- alpha-Li3AlF6: r²SCAN Kurtz–Perry effective second-harmonic generation coefficient dKP 0.01 pm/V, maximum SHG coefficient d for parallel pump and harmonic polarizations 0.02 pm/V, nonlinear optical Miller delta δM 0.012 pm/V
- VIrSn (F-43m, no. 216): r²SCAN Kurtz–Perry effective second-harmonic generation coefficient dKP 185 pm/V, maximum SHG coefficient d for parallel pump and harmonic polarizations 252 pm/V, refractive index 5.248, nonlinear optical Miller delta δM 0.010 pm/V